Task: estimate the DFT-r2SCAN result for melt-quenched amorphous SiAlZnOx (Si:Al:Zn = 53:25:22) (remark: a learned potential made the glass).
Answer: static dielectric constant 6.10

Task: estimate the DFT-r2SCAN result for amorphous Si58B35Al7 oxide (remark: a learned potential made the glass).
Answer: static dielectric constant 3.96

Task: estimate the DFT-r2SCAN result for melt-quenched amorphous Ge–As–Te (15 at.% Ge, 40 at.% As and 45 at.% Te) (remark: a learned potential made the glass).
Answer: static dielectric constant 21.2

Task: estimate the DFT-r2SCAN result for melt-quenched amorphous HfAlOx (Hf:Al = 65:35) (remark: a learned potential made the glass).
Answer: static dielectric constant 15.3